DFT results

Compound & System & Method & Remark & Result \\
\hline
rutile TiO2 & (101) film strained 25% of the way to the lattice of SnO2, space group P1, the ideal rutile cell's axes, single domain at 0 K and fixed strain & r2SCAN+rVV10 with PBEsol's Born charges and ε∞ & this method missed its lab check; its symmetry isn't settled; undoped rutile TiO2 comes out much too soft & effective dielectric constant perpendicular to the film plane over a ±1 MV/cm field range 313; out-of-plane induced polarization at 1 MV/cm (stiffer sense) 27.51 μC cm⁻²; out-of-plane W$_{st}$ at 1 MV/cm (stiffer field polarity) 11.66 J/cm³ \\
rutile TiO$_{2}$ with 1 Ti replaced by Ba and 2 by Ta in a supercell of 16 formula units & lowest-energy configuration found, relaxed to zero stress, space group P1, ideal rutile axes with a ≤ b, single domain at 0 K and constant strain & LDA & the same calculation in r2SCAN+rVV10 missed its lab check; the rutile cell is partly reconstructed; the rutile cell can't hold a distortion that may lower it; the cell is polar, so this may be a frozen ferroelectric's response; undoped rutile TiO2 comes out much too soft & dielectric constant along c between fields of ±1 MV/cm 225; P$_{ind}$ (1 MV/cm, c axis, stiffer polarity) 16.09 μC cm⁻²; charged energy density at 1 MV/cm along c, in the less polarisable sense 7.41 J/cm³; field-induced polarisation along c at 1 MV/cm, softer sense 23.52 μC cm⁻²; energy storage density at 1 MV/cm in the softer direction along the c axis 11.76 J/cm³ \\
rutile TiO$_{2}$ with 4 Ti replaced by Sc and 4 by Ta in a supercell of 8 formula units & lowest arrangement found, stress-free, space group P-421m, the ideal rutile cell's axes a ≤ b, single domain at 0 K and fixed strain & PBEsol & the same calculation in r2SCAN+rVV10 missed its lab check; undoped rutile TiO2 comes out much too soft & effective k value along b over ±1 MV/cm 38.4; ΔP$_{b}$ from 0 to 1 MV/cm (E ∥ b) 3.31 μC cm⁻²; dielectric energy density at an applied field of 1 MV/cm in the b direction 1.65 J/cm³ \\
rutile TiO$_{2}$ with 1 Ti replaced by Al and 1 by Ta in a supercell of 8 formula units & most stable configuration found, (110)-oriented film coherently strained on SnO$_{2}$, P1 symmetry, axes of the ideal rutile cell with a ≤ b, monodomain, 0 K, fixed strain & PBEsol & the same calculation in r2SCAN+rVV10 missed its lab check; functionals give different space groups; for one orientation of the dopants; the cell is polar, so this may be a frozen ferroelectric's response; undoped rutile TiO2 comes out much too soft & effective dielectric constant perpendicular to the film plane over a ±1 MV/cm field range 67.8; out-of-plane induced polarization at 1 MV/cm (stiffer sense) 5.47 μC cm⁻²; out-of-plane W$_{st}$ at 1 MV/cm (stiffer field polarity) 2.62 J/cm³ \\
anatase TiO2 with 1 La for Ti and 1 F for O in 8 formula units & lowest arrangement found, stress-free, space group Cm, the ideal anatase cell's axes a ≤ b, single domain at 0 K and fixed strain & r2SCAN+rVV10 with PBEsol's Born charges and ε∞ & this method missed its lab check; functionals give different space groups; the cell is polar, so this may be a frozen ferroelectric's response & effective k value along b over ±1 MV/cm 103; ΔP$_{b}$ from 0 to 1 MV/cm (E ∥ b) 9.00 μC cm⁻²; dielectric energy density at an applied field of 1 MV/cm in the b direction 3.63 J/cm³ \\
a (111) superlattice of rock-salt MgO and BeO & 4 and 2 cation planes in turn, stress-free, space group Cm, pseudocubic axes a ≤ b ≤ c, single domain at 0 K and fixed strain & PBEsol & not checked against measurements; the rock-salt cell is partly reconstructed; functionals give different space groups; r2SCAN+rVV10 misses the rise in permittivity seen in real (Be,Mg)O films & cross-plane relative permittivity ε$_{r}$ between applied fields of ±1 MV/cm 10.2; field-induced out-of-plane polarization at 1 MV/cm 0.81 μC cm⁻²; W$_{st}$ (1 MV/cm, E ⊥ layers) 0.41 J/cm³ \\
Y-doped SrTiO$_{3}$ perovskite with 1 Y on Ti sites and 1 interstitial hydrogen per 8 f.u. & stress-free P1 cell, most stable ordering found, pseudocubic frame with a ≤ b ≤ c, single-domain state at 0 K, strain held fixed & LDA & the same calculation in r2SCAN+rVV10 missed its lab check; the field probably drives it into or near another form; the cell is polar, so this may be a frozen ferroelectric's response; omits the quantum motion that keeps real SrTiO3 non-polar & effective k value along b over ±1 MV/cm 106; change in b-axis polarization from 0 to 1 MV/cm, for the stiffer sign of the field 5.44 μC cm⁻²; stored energy density ∫E dP from 0 to 1 MV/cm along b, on the stiffer side of the P–E curve 2.55 J/cm³; induced polarization along b at 1 MV/cm for the field polarity with the larger response 13.20 μC cm⁻²; volumetric capacitive energy density at 1 MV cm⁻¹ along b, for the field sign giving the larger induced polarization 7.55 J/cm³ \\
rutile TiO2 with 2 In for Ti and 1 O vacancy in 12 formula units & lowest arrangement found, stress-free, space group Pm, the ideal rutile cell's axes a ≤ b, single domain at 0 K and fixed strain & r2SCAN+rVV10 with PBEsol's Born charges and ε∞ & this method missed its lab check; the rutile cell can't hold a distortion that may lower it; seems to include a switch that may be irreversible; the cell is polar, so this may be a frozen ferroelectric's response; undoped rutile TiO2 comes out much too soft & dielectric constant along c between fields of ±1 MV/cm 132; P$_{ind}$ (1 MV/cm, c axis, stiffer polarity) 5.31 μC cm⁻²; charged energy density at 1 MV/cm along c, in the less polarisable sense 2.50 J/cm³; field-induced polarisation along c at 1 MV/cm, softer sense 17.91 μC cm⁻²; energy storage density at 1 MV/cm in the softer direction along the c axis 8.06 J/cm³ \\
anatase TiO2 with 2 La for Ti and 2 Cl for O in 8 formula units & lowest arrangement found, stress-free, space group P-1, the ideal anatase cell's axes a ≤ b, single domain at 0 K and fixed strain & LDA & the same calculation in r2SCAN+rVV10 missed its lab check; the anatase cell is probably only metastable; the anatase cell is partly reconstructed & effective k value along b over ±1 MV/cm 20.6; ΔP$_{b}$ from 0 to 1 MV/cm (E ∥ b) 1.74 μC cm⁻²; dielectric energy density at an applied field of 1 MV/cm in the b direction 0.87 J/cm³ \\
TiO$_{2}$ in its rutile form & (100) film at -2% biaxial strain, space group Pnnm, the ideal rutile cell's axes, single domain at 0 K and fixed strain & PBEsol & the same calculation in r2SCAN+rVV10 missed its lab check; undoped rutile TiO2 comes out much too soft & effective dielectric constant perpendicular to the film plane over a ±1 MV/cm field range 228; P$_{ind}$ normal to the film (E = 1 MV/cm) 20.12 μC cm⁻²; energy-storage density W at 1 MV/cm normal to the film 8.56 J/cm³ \\
Ruddlesden-Popper phase Sr$_{4}$Ti$_{3}$O$_{10}$ with 1 Sn substituted for Ti in a cell of 2 formula units & stress-free, space group C2/m, the ideal Ruddlesden-Popper cell's axes a ≤ b, single domain at 0 K and fixed strain & LDA & the same calculation in r2SCAN+rVV10 missed its lab check & a-axis large-signal dielectric constant κ for a ±1 MV/cm field swing 83.7; P$_{ind}$ along a at 1 MV/cm 7.32 μC cm⁻²; dielectric energy density under a field of 1 MV/cm applied along a 3.50 J/cm³ \\
Ruddlesden-Popper Ba3Ti2O7 & (001) film at +2% biaxial strain, space group Fmm2, the ideal Ruddlesden-Popper cell's axes a ≤ b, single domain at 0 K and fixed strain & r2SCAN+rVV10 with PBEsol's Born charges and ε∞ & this method missed its lab check & effective dielectric constant perpendicular to the film plane over a ±1 MV/cm field range 23.2; P$_{ind}$ normal to the film (E = 1 MV/cm) 1.97 μC cm⁻²; energy-storage density W at 1 MV/cm normal to the film 0.98 J/cm³ \\
CaHfO$_{3}$ (perovskite) & (001) film, -2% epitaxial strain, P21/m phase, pseudocubic a ≤ b, monodomain, at constant strain and T = 0 K & r2SCAN+rVV10 with PBEsol's Born charges and ε∞ & not checked against measurements & effective dielectric constant perpendicular to the film plane over a ±1 MV/cm field range 27.2; P$_{ind}$ normal to the film (E = 1 MV/cm) 2.32 μC cm⁻²; energy-storage density W at 1 MV/cm normal to the film 1.16 J/cm³ \\
Ba-doped SrZrO$_{3}$ perovskite (6 Ba replacing Sr per 8 f.u.) & single SQS cell clamped at its stress-free shape and volume, P21/m space group, pseudocubic setting with a ≤ b ≤ c, one domain, T = 0 K & PBEsol & not checked against measurements & effective k value along b over ±1 MV/cm 55.8; ΔP$_{b}$ from 0 to 1 MV/cm (E ∥ b) 4.86 μC cm⁻²; dielectric energy density at an applied field of 1 MV/cm in the b direction 2.44 J/cm³ \\
perovskite SrTiO3 with 2 Gd for Sr and 1 Sr vacancy in 4 formula units & lowest arrangement found, stress-free, space group Pm, pseudocubic axes a ≤ b ≤ c, single domain at 0 K and fixed strain & LDA & the same calculation in r2SCAN+rVV10 missed its lab check; the cell is polar, so this may be a frozen ferroelectric's response; omits the quantum motion that keeps real SrTiO3 non-polar & dielectric constant along c between fields of ±1 MV/cm 68.0; induced polarization ΔP$_{c}$ (E ∥ c, 1 MV/cm) 5.93 μC cm⁻²; volumetric capacitive energy density at 1 MV cm⁻¹ along c 2.90 J/cm³ \\
Y-doped SrTiO$_{3}$ perovskite with 1 Y on Ti sites and 1 interstitial hydrogen per 4 f.u. & stress-free P1 cell, most stable ordering found, pseudocubic frame with a ≤ b ≤ c, single-domain state at 0 K, strain held fixed & LDA & the same calculation in r2SCAN+rVV10 missed its lab check; the cell is polar, so this may be a frozen ferroelectric's response; omits the quantum motion that keeps real SrTiO3 non-polar & a-axis large-signal dielectric constant κ for a ±1 MV/cm field swing 71.1; induced polarization along the a axis at 1 MV/cm for the stiffer field polarity 5.72 μC cm⁻²; a-axis stored energy density U at 1 MV/cm for the stiffer polarity 2.74 J/cm³; P$_{ind}$ at 1 MV/cm along the more polarizable of +a and −a 6.70 μC cm⁻²; ESD at 1 MV/cm along a (softer bias polarity) 3.34 J/cm³ \\
rutile TiO2 with 2 Al for Ti and 1 O vacancy in 16 formula units & lowest arrangement found, (100) film at +1% biaxial strain, space group P1, the ideal rutile cell's axes, single domain at 0 K and fixed strain & LDA & the same calculation in r2SCAN+rVV10 missed its lab check; the rutile cell can't hold a distortion that may lower it; the cell is polar, so this may be a frozen ferroelectric's response; undoped rutile TiO2 comes out much too soft & effective dielectric constant perpendicular to the film plane over a ±1 MV/cm field range 83.6; out-of-plane induced polarization at 1 MV/cm (stiffer sense) 7.19 μC cm⁻²; out-of-plane W$_{st}$ at 1 MV/cm (stiffer field polarity) 3.47 J/cm³ \\
(111) rs-SrO/rs-BaO SL & 2/1 cation-plane sequence, zero-stress P$\bar{3}$m1 monodomain, pseudocubic convention a ≤ b ≤ c, fixed-strain response at 0 K & r2SCAN+rVV10 with PBEsol's Born charges and ε∞ & not checked against measurements & cross-plane relative permittivity ε$_{r}$ between applied fields of ±1 MV/cm 23.2; field-induced out-of-plane polarization at 1 MV/cm 1.96 μC cm⁻²; W$_{st}$ (1 MV/cm, E ⊥ layers) 0.99 J/cm³ \\
Ba-doped SrTiO$_{3}$ perovskite (4 Ba replacing Sr per 8 f.u.) & one quasi-random cell, (001) film at +3% biaxial strain, space group Ama2, pseudocubic axes a ≤ b, single domain at 0 K and fixed strain & PBEsol & the same calculation in r2SCAN+rVV10 missed its lab check; for one orientation of the dopants; the cell is polar, so this may be a frozen ferroelectric's response; omits the quantum motion that keeps real SrTiO3 non-polar & effective dielectric constant perpendicular to the film plane over a ±1 MV/cm field range 68.0; P$_{ind}$ normal to the film (E = 1 MV/cm) 5.93 μC cm⁻²; energy-storage density W at 1 MV/cm normal to the film 2.93 J/cm³ \\
YAlO$_{3}$ (perovskite) & Pnma, relaxed to zero stress, pseudocubic a ≤ b ≤ c, monodomain, T = 0 K, strain held fixed & r2SCAN+rVV10 with PBEsol's Born charges and ε∞ & not checked against measurements & dielectric constant along c between fields of ±1 MV/cm 16.8; induced polarization ΔP$_{c}$ (E ∥ c, 1 MV/cm) 1.40 μC cm⁻²; volumetric capacitive energy density at 1 MV cm⁻¹ along c 0.70 J/cm³ \\
rutile-structured TiO$_{2}$ with Ti-site Sn substitution (1 in 8 f.u.) & (110) film at +2% biaxial strain, space group Cm, the ideal rutile cell's axes a ≤ b, single domain at 0 K and fixed strain & PBEsol & the same calculation in r2SCAN+rVV10 missed its lab check; the cell is polar, so this may be a frozen ferroelectric's response; undoped rutile TiO2 comes out much too soft & effective dielectric constant perpendicular to the film plane over a ±1 MV/cm field range 95.1; P$_{ind}$ normal to the film (E = 1 MV/cm) 8.33 μC cm⁻²; energy-storage density W at 1 MV/cm normal to the film 4.08 J/cm³ \\
GdScO$_{3}$ (perovskite) & (001) film, +1% epitaxial strain, P21/m phase, pseudocubic a ≤ b, monodomain, at constant strain and T = 0 K & PBEsol & not checked against measurements & effective dielectric constant perpendicular to the film plane over a ±1 MV/cm field range 23.3; P$_{ind}$ normal to the film (E = 1 MV/cm) 1.97 μC cm⁻²; energy-storage density W at 1 MV/cm normal to the film 0.98 J/cm³ \\
anatase TiO$_{2}$:La (2 La replacing Ti, 1 O vacancy, 12-formula-unit cell) & lowest-energy configuration in the search, zero-stress geometry, symmetry P1, a ≤ b along the parent anatase axes, single-domain crystal at constant strain, 0 K & LDA & the same calculation in r2SCAN+rVV10 missed its lab check; the anatase cell is partly reconstructed & a-axis large-signal dielectric constant κ for a ±1 MV/cm field swing 28.1; induced polarization along the a axis at 1 MV/cm for the stiffer field polarity 2.39 μC cm⁻²; a-axis stored energy density U at 1 MV/cm for the stiffer polarity 1.20 J/cm³; P$_{ind}$ at 1 MV/cm along the more polarizable of +a and −a 2.41 μC cm⁻²; ESD at 1 MV/cm along a (softer bias polarity) 1.21 J/cm³ \\
(001) rs-MgO/rs-CaO SL & 2 and 2 cation planes in turn, stress-free, space group P4/nmm, pseudocubic axes a ≤ b, single domain at 0 K and fixed strain & r2SCAN+rVV10 with PBEsol's Born charges and ε∞ & not checked against measurements; r2SCAN+rVV10 misses the rise in permittivity seen in real (Be,Mg)O films & cross-plane relative permittivity ε$_{r}$ between applied fields of ±1 MV/cm 10.8; field-induced out-of-plane polarization at 1 MV/cm 0.87 μC cm⁻²; W$_{st}$ (1 MV/cm, E ⊥ layers) 0.43 J/cm³ \\
perovskite LaAlO3 & (110) film at +2% biaxial strain, space group C2/c, pseudocubic axes a ≤ b, single domain at 0 K and fixed strain & r2SCAN+rVV10 with PBEsol's Born charges and ε∞ & not checked against measurements & effective dielectric constant perpendicular to the film plane over a ±1 MV/cm field range 26.0; P$_{ind}$ normal to the film (E = 1 MV/cm) 2.22 μC cm⁻²; energy-storage density W at 1 MV/cm normal to the film 1.11 J/cm³ \\
rutile-structured TiO$_{2}$ with Ti-site Hf substitution (2 in 8 f.u.) & one quasi-random cell, stress-free, space group P1, the ideal rutile cell's axes a ≤ b, single domain at 0 K and fixed strain & PBEsol & the same calculation in r2SCAN+rVV10 missed its lab check; the cell is polar, so this may be a frozen ferroelectric's response; undoped rutile TiO2 comes out much too soft & dielectric constant along c between fields of ±1 MV/cm 102; P$_{ind}$ (1 MV/cm, c axis, stiffer polarity) 8.76 μC cm⁻²; charged energy density at 1 MV/cm along c, in the less polarisable sense 4.36 J/cm³; field-induced polarisation along c at 1 MV/cm, softer sense 9.07 μC cm⁻²; energy storage density at 1 MV/cm in the softer direction along the c axis 4.59 J/cm³ \\
rutile TiO$_{2}$ with 1 Mg_Ti and 1 V_O per 8-f.u. cell & lowest-energy arrangement considered, 0% biaxial epitaxial strain, (110) film, space group Cm, ideal rutile axes ordered a ≤ b, single-domain state at 0 K with strain held fixed & r2SCAN+rVV10 with PBEsol's Born charges and ε∞ & this method missed its lab check; for one orientation of the dopants; the cell is polar, so this may be a frozen ferroelectric's response; undoped rutile TiO2 comes out much too soft & effective dielectric constant perpendicular to the film plane over a ±1 MV/cm field range 74.2; out-of-plane induced polarization at 1 MV/cm (stiffer sense) 5.32 μC cm⁻²; out-of-plane W$_{st}$ at 1 MV/cm (stiffer field polarity) 2.54 J/cm³ \\
Sr-substituted anatase TiO$_{2}$ with 2 Sr on the Ti sublattice and 2 vacancies on the O sublattice per 8 f.u. & stress-free P$\bar{1}$ cell, most stable atomic arrangement found, axes from the ideal anatase lattice (a ≤ b), evaluated for a single domain at 0 K with strain clamped & r2SCAN+rVV10 with PBEsol's Born charges and ε∞ & this method missed its lab check; the anatase cell is probably only metastable; the anatase cell is partly reconstructed & dielectric constant along c between fields of ±1 MV/cm 16.7; induced polarization ΔP$_{c}$ (E ∥ c, 1 MV/cm) 1.39 μC cm⁻²; volumetric capacitive energy density at 1 MV cm⁻¹ along c 0.69 J/cm³ \\
anatase TiO$_{2}$:Sc,W (2 Sc and 1 W at Ti sites, 16-formula-unit cell) & stress-free P$\bar{4}$m2 cell, most stable atomic arrangement found, axes from the ideal anatase lattice (a ≤ b), evaluated for a single domain at 0 K with strain clamped & LDA & the same calculation in r2SCAN+rVV10 missed its lab check; functionals give different space groups & effective k value along b over ±1 MV/cm 58.1; ΔP$_{b}$ from 0 to 1 MV/cm (E ∥ b) 5.06 μC cm⁻²; dielectric energy density at an applied field of 1 MV/cm in the b direction 2.37 J/cm³ \\
perovskite CaTiO$_{3}$ supercell of 8 formula units with 2 Ti replaced by Al and 1 O removed & stress-free P1 cell, most stable ordering found, pseudocubic frame with a ≤ b ≤ c, single-domain state at 0 K, strain held fixed & PBEsol & the same calculation in r2SCAN+rVV10 missed its lab check; seems to include a switch that may be irreversible; the cell is polar, so this may be a frozen ferroelectric's response; r2SCAN+rVV10 overestimates undoped CaTiO3's permittivity & dielectric constant along c between fields of ±1 MV/cm 162; P$_{ind}$ (1 MV/cm, c axis, stiffer polarity) 9.92 μC cm⁻²; charged energy density at 1 MV/cm along c, in the less polarisable sense 4.10 J/cm³; field-induced polarisation along c at 1 MV/cm, softer sense 18.62 μC cm⁻²; energy storage density at 1 MV/cm in the softer direction along the c axis 5.82 J/cm³ \\
rutile TiO2 with 1 Ca for Ti and 1 O vacancy in 12 formula units & lowest arrangement found, stress-free, space group Pm, the ideal rutile cell's axes a ≤ b, single domain at 0 K and fixed strain & LDA & the same calculation in r2SCAN+rVV10 missed its lab check; the rutile cell is partly reconstructed; the rutile cell can't hold a distortion that may lower it; functionals disagree on whether it's polar; the cell is polar, so this may be a frozen ferroelectric's response; undoped rutile TiO2 comes out much too soft & dielectric constant along c between fields of ±1 MV/cm 169; P$_{ind}$ (1 MV/cm, c axis, stiffer polarity) 11.23 μC cm⁻²; charged energy density at 1 MV/cm along c, in the less polarisable sense 4.95 J/cm³; field-induced polarisation along c at 1 MV/cm, softer sense 18.55 μC cm⁻²; energy storage density at 1 MV/cm in the softer direction along the c axis 8.32 J/cm³ \\
rutile TiO2 with 1 Si for Ti in 8 formula units & (110) film at -2% biaxial strain, space group C2/m, the ideal rutile cell's axes a ≤ b, single domain at 0 K and fixed strain & PBEsol & the same calculation in r2SCAN+rVV10 missed its lab check; for one orientation of the dopants; undoped rutile TiO2 comes out much too soft & effective dielectric constant perpendicular to the film plane over a ±1 MV/cm field range 64.4; P$_{ind}$ normal to the film (E = 1 MV/cm) 5.61 μC cm⁻²; energy-storage density W at 1 MV/cm normal to the film 2.80 J/cm³ \\